Calculated properties

Within r2SCAN+D3(BJ), ordered AlTe₀.₅Se₀.₃₇₅S₀.₁₂₅ (space group P3m1) is found to have a calculated bandgap of 1.3 eV.
Within DFT-PBEsol, CaNiGeH (space group P4/nmm) ((100) biaxial strain, ε∥ = +1%, ε⊥ = 0) is found to have a density of states N(E) averaged over approximately EF ± 0.2 eV of 0.351 states/eV per atom, an E_strain of 1.060 meV atom⁻¹ and an average in-plane stress (σxx + σyy)/2 (tensile > 0) of 1.353 GPa.
Within DFT-PBE, Na4ZrCO6 (space group C2) (+3% biaxial strain in the (010) plane) is found to have a cell volume per atom of 15 A^3/atom.
Within DFT-r2SCAN, CsVOF₃ (space group Pbam) is found to have a highest spin magnetic moment among all atomic sites of 1.080 Bohr magnetons.
Al₃SbAs₂ (space group I-4m2) was studied in r2SCAN+rVV10, where its Voigt–Reuss–Hill shear modulus equals 39.31 GPa, its VRH Young's modulus equals 99.48 GPa, its c11 equals 132.0 GPa, its c12 equals 28.69 GPa and its c13 equals 52.48 GPa.
LiMgH2 (space group P4/mmm) was studied in DFT-PBEsol, where its calculated bandgap equals 0.0 eV.
CsCl-type SiCo (space group Pm-3m) was studied in DFT-r2SCAN, where its cell volume per atom equals 11 A^3/atom.
Within DFT-r2SCAN, ZnSiO3 (space group C2/m) (+3% uniaxial strain along [010]) is found to have a calculated direct band gap of 3.592 eV.